When slip by 1/6[11-2] on the (111) plane in carborundum in #216 (in the glide set, with 10×10²⁰ free holes per cm³) is calculated with LDA on r2SCAN geometries (remark: not checked against measurements), the unstable SFE with out-of-plane relaxation only is 2526 mJ/m² and the generalized stacking fault energy (GSFE) at the end of the slip path, relaxed only normal to the fault plane is -9.8 mJ/m².